With r²SCAN + T-matrix and Boltzmann transport, we obtain for an antimony substitutional on phosphorus in zinc-blende AlP (charge state q = 0) (remark: this method missed its lab check) a κ$_L$ at room temperature with 1 × 10¹⁷ defects/cm³ of 105 W/(m·K), a k$_L$ (300 K, defect conc. 1e18 cm⁻³) of 101 W/(m·K), a 300 K lattice thermal conductivity at a defect density of 1E19 cm-3 of 83.3 W/(m·K), a lattice contribution to the thermal conductivity at room temperature with 1 × 10²⁰ defects per cm³ of 45.2 W/(m·K) and a κ$_{lat}$(300 K) at a defect concentration of 1×10²¹ cm⁻³ of 15.2 W/(m·K).
With HSE06, we obtain for Rh$_5$Y (space group P6/mmm) (remark: not checked against measurements; the lattice has imaginary phonons at 295 K in one or more functionals) a G/A (ballistic) across (0001) of 1.19 ×10¹⁵ S/m², a G/A (ballistic) across (10$\bar{1}$0) of 0.823 ×10¹⁵ S/m², a G/A (ballistic) across (11$\bar{2}$0) of 0.864 ×10¹⁵ S/m², a G/A (ballistic) across (10$\bar{1}$1) of 1.14 ×10¹⁵ S/m² and a ⟨G/A⟩ in the ballistic limit, averaged over all plane normals of 1.04 ×10¹⁵ S/m².
Calculations on one impact of a neutral 25 eV He atom on bare W(100) slab (normally incident, aimed 1.19 Å from a top-layer W atom and 1.11 Å from one 1.5 Å deep, substrate temperature 0 K, depths relative to the highest substrate atom, negative above it) with r²SCAN molecular dynamics (remark: one trajectory, not a mean) yield a projectile kinetic energy E$_k$ at time 12.4 fs of 13.28 eV, a projectile kinetic energy E$_k$ at time 13.8 fs of 4.50 eV, a projectile kinetic energy E$_k$ at time 20.1 fs of 16.90 eV, a projectile kinetic energy E$_k$ at time 26.4 fs of 21.80 eV, a projectile kinetic energy E$_k$ at time 30.4 fs of 22.78 eV and a projectile kinetic energy E$_k$ at time 36.2 fs of 23.18 eV.
With scalar-relativistic PBE0, we obtain for an isolated pair of neutral Si and Ca atoms (lowest electronic state found, head-on collision, by centre-of-mass energy) (remark: not checked against measurements) a minimum interatomic separation R$_{min}$ in a collision at 1 eV of 2.023 Å, a minimum interatomic separation R$_{min}$ in a collision at 3 eV of 1.816 Å, a minimum interatomic separation R$_{min}$ in a collision at 10 eV of 1.499 Å, a minimum interatomic separation R$_{min}$ in a collision at 30 eV of 1.227 Å, a minimum interatomic separation R$_{min}$ in a collision at 100 eV of 0.948 Å and a minimum interatomic separation R$_{min}$ in a collision at 300 eV of 0.665 Å.
Calculations on one N atom replacing one O atom in a-InGaZnO$_4$ at a reduced density of 5.53 g/cm³ (O site with bonds of 1.86 Å to Ga, 1.94 Å to Zn, and 2.32 and 2.40 Å to In before substitution) with r2SCAN (remark: a learned potential made the glass; not checked against measurements, and a related check on crystals missed; one site in one model) yield a (1−/1+) transition level above the valence band of 0.62 eV.
With LAK on r²SCAN geometries, we obtain for an O atom (bonded to 2 In and 2 Zn at 1.95 to 2.26 Å) in amorphous In-Ga-Zn-O (In:Ga:Zn = 3:2:1) (pristine, quenched model 1) (remark: such values missed their lab check; a learned potential made the glass; the sign means little, as η is near 1) a ¹⁷O quadrupole coupling constant (C_Q) of 0.96 MHz.
Calculations on the aqueous equilibrium [Ti(OH)4(H2O)2] + C4H6O4 ⇌ [Ti(C4H5O4)(OH)3(H2O)] + 2 H2O (ligand, in any protonation state: succinate) with PBE0-D3(BJ)/SMD//B3LYP-D4 with no outer waters (remark: not checked against measurements, and ωB97M-V/SMD's mean absolute error on binding constants is 8.1 log units) yield a base-10 logarithm of the equilibrium constant at 25 °C of 6.1.
With transition-state theory on HSE06-D3(BJ)//r²SCAN+rVV10, we obtain for the reaction RuO4 → RuO4* (in which the surface's Si-N bond parts) at a full inhibitor layer of butylamine (bound by BuNH2 → C4H11N*; 1.7 per nm²), less one molecule per cell, on amorphous Si3N4 with 4.3 NH2 and 4.3 NH per nm² (1.16 nm² cell, gas at 10 Pa) (remark: not checked against measurements; a lower path may exist; from a constrained structure, not a true saddle; its edge-sharing tetrahedra may be unusually reactive; one patch of a glass that a learned potential made; other bonds change too; the adsorbed precursor is ionized, so this holds only at about one per cell; the slab has a lower form; with estimated vibrations) a log10 of the net rate per site in s⁻¹ at 150 °C, ignoring competing reactions of -11.8, a log10 of the net rate per site in s⁻¹ at 250 °C, ignoring competing reactions of -9.4 and a log10 of the net rate per site in s⁻¹ at 350 °C, ignoring competing reactions of -7.7.
With rev-vdW-DF2, we obtain for MoOCl adsorbed on Si-terminated Mo3Si(110) a ZPE change on adsorption of 0.04 eV, a net charge of the adsorbed species by Bader analysis of -0.98 e, a ΔΦ (after minus before adsorption) at one adsorbate per 1.35 nm² of 0.36 eV and a highest unscaled harmonic adsorbate frequency ω$_{max}$ of 525 cm⁻¹.
With RPBE//r²SCAN+rVV10, we obtain for the removal of one surface atom as RuF4(g) on F-covered Ru(0001) at a coverage of 23.8 F atoms/nm², starting from the clean surface (periodic surface cell, 0.76 nm² in area) (remark: not checked against measurements; a rebuilt layer, which a real surface needn't reach; an upper bound) a lowest removal energy found among the sites, with any ligands supplied by the surface of -0.22 eV.
With HSE06 on r²SCAN geometries, we obtain for an H atom (of a hydroxyl; nearest O at 0.988 and 1.82 Å; its O has Zn at 2.03 Å (which has 4 O), In at 2.29 Å (5 O)) at interstitial H (charge -1; as a hydroxyl; nearest metals In at 2.6 Å, Zn at 2.6 Å, In at 2.7 Å, Zn at 2.7 Å and In at 2.8 Å) in amorphous In-Ga-Zn oxide (In:Ga:Zn = 5:1:6) (remark: such values missed their lab check, which had only other elements; a learned potential made the glass; the structure isn't a minimum in HSE06; it may ionize in a larger cell; metals trap two of the electrons, and in HSE06 such forms are almost never as stable as charge +1) a ²H QCC (C_Q) of 0.226 MHz and an asymmetry parameter of the nuclear quadrupole interaction of 0.01.
With r²SCAN+SOC + Boltzmann transport with a constant relaxation time, we obtain for rock-salt ZrN (space group Fm-3m) (r2SCAN structure) (remark: the same calculation in r2SCAN missed its lab check on Hall coefficients for a constant mean free path) a weak-field ordinary Hall coefficient at 295 K of -1.25 ×10⁻¹⁰ m³/C.
With B3LYP-D4/C-PCM, we obtain for the first transition state in the aqueous cleavage of the Si-Cl bond of SiCl2(OH)-Cl by HF2⁻ (3 further explicit waters, etchant at 1 mol/L, associative path; at this point: Si-F forms and H transfer) an internuclear distance of the scissile Si–Cl bond to the leaving group of 2.072 Å, an imag. freq. (abs. value) of 185 cm⁻¹, a bond-forming Si–F distance of 2.343 Å and a ∠(incoming group···central atom–leaving group) of 80 degrees.
Calculations on the reaction HF(g) → HF(surface, split or whole) on rearranged surface-fluorinated rutile TiO$_2$(110) slab (terminal F_t and bridging F_br) with HF adsorbed at an areal density of 1.7 nm⁻² (periodic surface cell, 1.15 nm² in area) with rev-vdW-DF2//r²SCAN+rVV10 (remark: not checked against measurements; a rebuilt layer, which a real surface needn't reach; sensitive to the slab's thickness) yield an average reaction energy from zero to this coverage of -0.84 eV and an incremental reaction energy, averaged from 0.9 per nm² up to this coverage of -0.84 eV.
With dielectric-dependent range-separated hybrid r²SCAN, we obtain for substitutional C on the B site (C_B) in freestanding monolayer h-BN (remark: the conduction band edge is a weakly bound state; such values missed their lab check) a (0/1+) donor level below the conduction band of 3.55 eV and a (1−/0) acceptor level below the conduction band of 0.51 eV.
With binary-encounter-Bethe (BEB) theory on Hartree-Fock orbitals with an ωB97M-V threshold, we obtain for gaseous IrCp(CO)(py) (name: carbonyl(cyclopentadienyl)(pyridine)iridium) (remark: not checked against measurements; Hartree-Fock's electronic state may differ from DFT's) a σ$_{max}$ (total electron-impact ionization) of 32.2 Å² and an electron energy at the ionization cross section maximum of 76 eV.
Calculations on nitrogen at an interstitial site in cubic BAs (space group F$\bar{4}$3m) with DD-RSH-CAM (remark: a lower state may be missing; this method missed its lab check) yield a (0/1+) donor level above the valence band of 0.60 eV, a (0/1+) donor level below the conduction band of 1.19 eV, a (1−/0) acceptor level above the valence band of 1.04 eV and a (1−/0) acceptor level below the conduction band of 0.75 eV.
Calculations on a free-standing (100) film of 6 cation layers cut from non-polar orthorhombic (Pbcn) HfO2 (indexed on a 4.9 × 5.7 × 5.2 Å cell, with 1 H2O taken up on each face per 30 Å² cell) with r²SCAN+rVV10 (remark: not checked against measurements) yield an effective co-ordination number of cation layer 1, counting inwards from each face and averaging the two of 5.2, an effective co-ordination number of cation layer 2, counting inwards from each face and averaging the two of 5.9 and an effective co-ordination number of cation layer 3, counting inwards from each face and averaging the two of 5.9.
With LDA, we obtain for wurtzite AlN with Hf on 2.08% of the cation sites and C on 2.08% of the anion sites (stress-free, one quasi-random Al47HfCN47 cell) a v$_L$ along c at constant D of 10.52 km/s.
Calculations on V_O–N complex near the a-SiO$_2$/a-InGaZnO$_4$ interface (depth in a-SiO$_2$ = 0.3 Å, relative to interface 1) with HSE06 (remark: one site in one model; not checked against measurements) yield a binding energy of N relative to a free N atom (positive if bound), charge state 0 before and after binding of 4.91 eV.
Calculations on V_O in a-In-Zn-O (In:Zn = 5:1) (mean over sites, E$_F$ = E$_c$, versus ½O$_2$) with r2SCAN (remark: a learned potential made the glass; not checked against measurements; some of its traps are shallow in r2SCAN, and may ionise in a larger cell) yield an energy required to form the defect in charge state 0 of 3.35 eV.
Calculations on aluminum at an interstitial site in Si$_2$ON$_2$ (space group Cmc2$_1$) with HSE06 (remark: a lower state may be missing; the host's gap may be too narrow; this method missed its lab check) yield a (2+/3+) triple donor level above the valence band of 2.06 eV, a (2+/3+) triple donor level below the conduction band of 4.53 eV, a (1+/2+) double donor level above the valence band of 2.46 eV, a (1+/2+) double donor level below the conduction band of 4.13 eV, a (3−/2−) triple acceptor level above the valence band of 5.78 eV and a (3−/2−) triple acceptor level below the conduction band of 0.82 eV.
With HSE06, we obtain for an adatom of N on free-standing monolayer 1T-HfS2 (remark: the same atoms are lower as another defect; such sites, shapes and spins missed their lab check) a net magnetic moment from spin at q = +1 of 0.0 μB, a distance from N to the nearest S atom, charge state q = +1 of 1.75 Å, a N atom height h relative to the outer atomic plane of the sheet at charge +1 of 0.47 Å, a N Bader charge, charge state +1 of -1.05 e, a net magnetic moment from spin at q = 0 of 1 μB and a distance from N to the nearest S atom, charge state q = 0 of 1.64 Å.
With LAK, we obtain for Rh$_3$Li (space group Imm2) (r²SCAN meta-GGA geometry, axes labelled b, c, a from longest to shortest) a Fermi velocity averaged over the Fermi surface of 5.96 ×10⁵ m/s.